First-principles data

Compound & Space group & Case & Method & Remark & Result \\
\hline
gaseous C6H5I & - & name: iodobenzene & binary-encounter-Bethe (BEB) theory on G0W0 levels//ωB97X-D3(BJ) & this method missed its lab check & total electron-impact ionization cross section at the peak 19.1 Å² \\
CdI2-type HfS$_2$ & - & beryllium on the hafnium site (BeHf) & DD-RSH-CAM & - & (0/−2) CTL above the VBM 0.98 eV; (0/−2) CTL below the CBM 1.08 eV \\
amorphous InGaO_x (In/Ga = 2/1) & - & In atom (bonded to 6 O at 2.03 to 2.34 Å), defect-free quenched configuration #4 & LAK on r²SCAN geometries & such values missed their lab check, which had only other elements; a learned potential made the glass; the sign means little, as η is near 1 & quadrupole coupling constant C_Q of ¹¹⁵In 205 MHz \\
silicon-rich amorphous SiN:H containing 13 at.% hydrogen (modeled as Si$_{52}$N$_{56}$H$_{16}$) & - & reaction Si-N + HBr → Si-Br + H-N of one molecule with one Si-N bond, one 1.78 Å Si–N linkage selected for low TS energy, attack at the Si center bearing 3 N and 1 Si, leaving N bridging 3 Si at 103° and 113° to the linkage & r²SCAN+rVV10 & the glass is a bond-switching model & zero-point shift in the energy of the molecular precursor state at the bond (free gas and empty glass as reference) 0.04 eV \\
alpha-quartz SiO$_2$ & P3$_2$21 & tin on the silicon site neighboring hydrogen in an interstitial position (Sn$_{Si}$–H$_{i}$), net magnetization 0 μB (q = +1), 1 μB (q = 0) & DD-r²SCAN & - & mass-weighted atomic displacement between the relaxed +1 and 0 charge states 8.21 amu^½ Å; largest single-atom relaxation between charge states +1 and 0 0.72 angstrom \\
near-interface Si dangling bond backed by three N, Si$_3$N$_4$ on GaN(1-100) & - & 4.5 Å into the amorphous Si3N4 from interface 1, Fermi level at the VBM of GaN, against H2 molecules & hybrid DFT (HSE06) & one site in one model; not checked against measurements & defect formation energy at charge +1, measured from the H-passivated configuration of the site -1.67 eV; defect formation energy at charge 0, measured from the H-passivated configuration of the site 1.56 eV; defect formation energy at charge -1, measured from the H-passivated configuration of the site 4.77 eV \\
m-HfO$_2$ & - & yttrium on the hafnium site neighboring hydrogen in an interstitial position (Y$_{Hf}$–H$_{i}$), net magnetization 1 μB (q = +1), 0 μB (q = 0) & HISS + one-dimensional multiphonon theory with HSE06 coupling & the host also self-traps holes; from an extrapolated curve; near or past the s-wave limit, so it only shows fast capture; such values missed their lab check badly, and real capture can be far faster & σ$_p$ (direct multiphonon, 300 K, q = 0) 1.3e-14 cm² \\
otherwise H-covered Si(110) & - & band of the bend of SiH bonded to three Si (8 modes per cell) beside the reacting site before the step GaCl3(g) → GaCl2* + Cl* (at two bonded surface atoms (bare Si and bare Si)), 1.3 nm² cell & r²SCAN+rVV10 & - & intensity-weighted mean harmonic frequency 627 cm^-1; harmonic wavenumber with deuterium substituted for hydrogen 469 cm^-1 \\
4H-SiC & - & sulfur on the silicon site (SSi), 4H polytype, charge +2, C3v symmetry, local vibrational mode: the 3rd highest of 3, mostly of atoms other than the defect's S, in a phonon gap & DFT (r2SCAN) & its lab check passed, but had no case like this & harm. freq. 676 cm^-1; harmonic vibrational wavenumber after ³²S → ³⁴S isotopic substitution at the S atom of the defect 674 cm^-1; harmonic frequency with ¹³C replacing one ¹²C atom 1.80 Å from the defect's S 659 cm^-1 \\
amorphous In-Ga-Zn oxide (In:Ga:Zn = 2:3:1) & - & Ga atom (bonded to 5 O; 3.91 Å from the defect) at an O vacancy with one H 2.0 Å away (charge -1; as H on metal; the missing O was bonded to 1 In and 2 Ga; the metals nearest to the vacant site are In at 1.5 Å, Ga at 2.0 Å, Ga at 2.6 Å, Zn at 3.3 Å and Ga at 3.4 Å) & DFT (r2SCAN) & such values missed their lab check; a learned potential made the glass; it may ionize in a larger cell; metals trap two of the electrons, and in HSE06 such forms are almost never as stable as charge +1 & NQCC C_Q for Ga-71 17.3 MHz; η (EFG) 0.27 \\
zinc-blende GaP & - & germanium on the phosphorus site (GeP), charge 0, spin 1/2, about C1 symmetry, nucleus: Ge with 4 Ga at 2.38 to 2.52 Å, part of the defect and with the most spin & DD-PBE0 on HSE06 geometries & sensitive to the k-mesh; the isotropic part lacks core polarization & ⁷³Ge isotropic HF parameter a 5.87 MHz; ⁷³Ge dipolar hyperfine constant T (A∥ = a$_{iso}$ + 2T) -13.1 MHz \\
HNMe2 adsorbed on bare zinc-blende ZnS(110) & - & adsorbed as the whole molecule, 0.82 per square nanometre & r²SCAN+rVV10 & - & shortest interfacial N-Zn bond, adsorbate N to substrate Zn 2.10 angstrom; largest C-N bond length change upon adsorption 0.021 angstrom; largest C-H bond length change upon adsorption -0.014 angstrom \\
hydroxylated wurtzite ZnO(0001), with 5.6 bridging OH per nm² & - & Cl atom (in AlCl2; bonded to Al) of reacted AlCl3 (split into AlCl2 (on O and Zn) and Cl (on Zn)), coverage 0.92 per nm² & r²SCAN on r²SCAN+rVV10 geometries & the slab has an unscreened polarization field; other products may be lower & ground-state QTAIM charge of Cl -0.82 e; Bader charge of Cl with the core hole (hole charge included) 0.04 e; ΔN$_{Bader}$ of the adsorbate (core-hole state minus ground state, overestimates charge transfer) 0.16 \\
diamond-cubic Ge & Fd-3m & Nb on Ge's site, at the measured lattice, charge -1, spin 1, about Td symmetry, nucleus: Nb with 4 Ge at 2.53 Å, part of the defect and with the most spin & r²SCAN on HSE06 geometries & not checked against measurements; a mean over unlike nuclei or directions & nuclear quadrupole coupling constant for niobium-93 0.00 MHz \\
the gas-phase abstraction Rh(EtCp)(chd) + CH3 → Rh(cyclo[C(CH2CH2)CHCHCHCH])(chd) + CH4 & - & chd: 1,3-cyclohexadiene & ωB97X-D3(BJ) & - & entropy change of the reaction at 298 K and 1 bar -1.4 J/(mol K); change in zero-point energy on reaction 0.0 kJ/mol \\
wurtzite ZnO co-doped with Na (4.17% of cation sites) and Ga (4.17% of cation sites) & - & stress-free, one Zn$_{44}$Na$_2$Ga$_2$O$_{48}$ SQS, most favourable unconstrained ferroelectric reversal path identified in a cell of 48 f.u. & DFT-LDA & not checked against measurements & ΔE$_{sw}$ (switching barrier) 59.2 meV per formula unit \\
OH/H-terminated AlN(10-10) (one OH on each top-layer Al, one H on each top-layer N) & - & Mo atom (bonded to 2 O and 2 Cl, and to 2 O of the surface) of intact adsorbed MoO2Cl2, 1.08 nm⁻² coverage & r²SCAN ΔSCF on r²SCAN+rVV10 geometries & not checked against measurements; the surface is metastable, as it has a lower form; less sure, as electrons probably drifted into a level that the hole pulls down; less sure for a transition metal in a compound & ΔBE(Mo 3d5/2) vs. Mo bonded to 2 O and 2 Cl in MoO$_2$Cl$_2$(g) -2.25 eV; Mo 3d5/2 final-state shift with respect to Mo bonded to 2 O and 2 Cl in the free MoO$_2$Cl$_2$ molecule -1.21 eV \\
amorphous In-Ga-Zn oxide (In:Ga:Zn = 3:1:2) & - & O atom (of a hydroxyl; neighbours Zn at 1.92 Å (which has 4 O), In at 2.18 Å (7 O), In at 2.57 Å (6 O); H at 0.993 Å; 0.99 Å from the defect) at an O vacancy holding two H (charge +2; as one H on metal and a hydroxyl; the missing O was bonded to 1 In and 2 Zn; nearest metals Zn at 1.9 Å, Zn at 2.0 Å, In at 2.1 Å, In at 3.3 Å and Ga at 3.4 Å) & DFT (r2SCAN) & not checked against measurements; a learned potential made the glass; without the cell's charged background, about 0.2 eV higher per unit of positive charge; with the core hole its sign may differ & O 1s binding energy shift without final-state effects, relative to the O average in the defect-free film 0.63 eV; initial-state chemical shift of the O 1s XPS binding energy from the same atom's defect-free value 1.02 eV \\
a bilayer of MoSSe (Se-Mo-S from the bottom) on MoSSe (S-Mo-Se from the bottom) midway between AbA BcB and AbA CaC stacking & - & under a vertical pressure of 8 GPa, sites lettered from the bottom, anions in capitals & HSE06-D3(BJ) on r²SCAN+rVV10 geometries & not checked against measurements; sensitive to the layer spacing, which this method didn't relax & stacking energy (enthalpy) relative to AbA BcB 78.38 meV per unit cell \\
N dangling bond (backed by two Si) with added H near the interface of SiO2 on Si3N4 (model 2) & - & 5.1 Å from interface 1 on the amorphous Si$_3$N$_4$ side & DFT (r2SCAN) & one site in one model; shallow levels aren't counted; a lower structure may be missing & stable charge state q for any E$_F$ in the a-Si$_3$N$_4$ gap 0.00 e \\
W(001)/orthorhombic Hf$_{0.5}$Zr$_{0.5}$O$_2$/W(001) stack & - & O atom (bonded to 2 Zr at 2.13 to 2.31 Å and 2 Hf at 2.17 to 2.30 Å; 3.5 Å from the defect's centre; 4.1 Å into the orthorhombic Hf0.5Zr0.5O2 from the electrode's outer plane that the polarization points away from) at interstitial H (1.5 Å into the orthorhombic Hf0.5Zr0.5O2 from the electrode's outer plane that the polarization points away from) in a stack & LAK ΔSCF on r²SCAN geometries & atoms' shifts narrowly missed their lab check; one small model of the interface; the oxide's binding energies are probably too high & O 1s CEBE (zero at E$_F$, scale calibrated to one measured line) 530.95 eV \\
amorphous InGaZnO_x (In/Ga/Zn molar ratio 4/1/1) & - & O atom (bonded to 1 In, 1 Ga and 1 Zn; 3.79 Å from the defect) at interstitial H (charge -1; as a hydroxyl; nearest metals Ga at 2.4 Å, In at 2.7 Å, In at 2.7 Å, In at 2.9 Å and In at 3.1 Å) & DFT (r2SCAN) & such values missed their lab check; a learned potential made the glass; metals trap two of the electrons, and in HSE06 such forms are almost never as stable as charge +1; includes a lasting rearrangement of the glass & C_Q(¹⁷O) 5.11 MHz; η (EFG) 0.21 \\
amorphous InGaO_x (In/Ga = 1/5) & - & O atom (bonded to 4 Ga; to 3 Ga without the defect; 3.40 Å from the defect) at an O vacancy holding one H (charge +1; as H on metal; the missing O was bonded to 3 Ga; nearest metals Ga at 1.8 Å, Ga at 2.0 Å, Ga at 2.1 Å, Ga at 3.1 Å and Ga at 3.6 Å) & DFT (r2SCAN) & not checked against measurements; a learned potential made the glass; without the cell's charged background, about 0.2 eV higher per unit of positive charge; with the core hole its sign may differ & O 1s binding energy shift without final-state effects, relative to the O average in the defect-free film -0.18 eV; initial-state chemical shift of the O 1s XPS binding energy from the same atom's defect-free value -0.16 eV \\
aq. ClO⁻ oxidation of Ge(SiH$_3$)$_3$-SiH$_3$ (Ge-Si bond, cluster model for SiGe) & - & 1 M etchant, +3 explicit H2O, multi-step oxidation & r²SCAN-D4/SMD//B3LYP-D4 & this method missed its lab check; only the oxidant's O transfer was searched, and its Cl transfer may be much faster; ωB97M-V's barriers for Ge and SiGe are far above those from measured etch rates & largest free energy barrier at 25 °C measured from the reactants or any preceding minimum 44.3 kJ/mol; log10 of the pseudo-first-order Eyring rate constant per bond in s⁻¹ at 25 °C and 1 mol/L etchant 5.0 \\
reconstructed clean β-Ga$_2$O$_3$(010) surface after replacement of 7.3 O atoms per nm² with 2 F each & - & reaction O(surface) + 2 HF(g) → 2 F(surface) + H2O(g), lateral cell area of 1.37 nm² & HSE06//r²SCAN+rVV10 & not checked against measurements; a rebuilt layer, which a real surface needn't reach & mean ΔE$_{rxn}$ from 5.1 nm⁻² up to this coverage -1.44 eV \\
gas-phase proton-transfer reaction SiCl(CH$_3$)$_2$(OH) + H$_2$O → SiCl(CH$_3$)(OH)$_2$ + CH$_4$ & - & - & PW6B95-D3(BJ)//ωB97X-D3(BJ) & - & 298 K reaction enthalpy -112.0 kJ/mol \\
gas-phase dissociation Nb(tBu)Cl4⁻ → Nb(tBu)Cl3⁻ (rearranged) + Cl & - & - & ωB97M-V//ωB97X-D3(BJ) & not checked against measurements & dissociation energy at 0 K 3.69 eV \\
CH$_3$OH* dissociation to CH$_3$O* and H* on the Rh(211) surface at a Cp precoverage of 1.7 nm⁻² & - & simulation cell of 1.78 nm² in the surface plane & harmonic transition-state theory on rev-vdW-DF2 & this method missed its lab check on clean surfaces' barriers; the search may have missed a lower arrangement of the layer & decadic logarithm of the forward rate coefficient in s⁻¹ at 200 °C 8.9; decadic logarithm of the forward rate coefficient in s⁻¹ at 300 °C 9.7; decadic logarithm of the forward rate coefficient in s⁻¹ at 400 °C 10.2; log10 of the site-normalized backward rate constant in s⁻¹ at unit coverages, 300 °C 3.7 \\
HI* → H* + I* on mixed Ni/Si-terminated NiSi(111), I-precovered at 6.0 per nm² & - & simulation cell of 1.16 nm² in the surface plane & harmonic transition-state theory on rev-vdW-DF2 & this method missed its lab check on clean surfaces' barriers; an adsorbed state may be short-lived & decadic logarithm of the forward rate coefficient in s⁻¹ at 200 °C 5.1; decadic logarithm of the forward rate coefficient in s⁻¹ at 300 °C 6.4; decadic logarithm of the forward rate coefficient in s⁻¹ at 400 °C 7.3 \\
Ru(0001)/bcc Ta(110) CSL heterointerface containing Mg & - & solute on the most compressed Ru site, 1 solute per 0.76 nm², 6:5 surface-cell match, 19.5° rotation, Ta strained 0.2% and -1.8% & DFT (r2SCAN) & not checked against measurements; an idealized interface, with no sites tried inside the Ta & E$_{seg}$ vs. substitutional solute in bulk Ru (E$_{seg}$ < 0: segregation favored) -0.06 eV \\
Zr(NEtMe)4 adsorbed on bare C54-TiSi2(001) & - & adsorbed as the whole molecule, 0.64 per square nanometre & r²SCAN+rVV10 & the thin slab distorts; the surface is metastable, as it has a lower form & energy cost of deforming the surface to its adsorbed geometry 0.67 eV; ΔE$_{def}$ of the adsorbate 3.30 eV \\
perovskite SrZrO$_3$ with 1 N_O and 1 F_O substitutions in 8 formula units & - & lowest-energy config. found, stress = 0, SG P1, pseudocubic a ≤ b ≤ c, single domain, 0 K, const. strain & r²SCAN+rVV10 with PBEsol's Born charges and ε∞ & this method missed its lab check; the cell is polar, so this may be a frozen ferroelectric's response & mean static dielectric constant ε$_0$ 32.4; static relative permittivity along the a axis 32.9; static κ along the b axis 31.5; static k value in the c direction 32.9 \\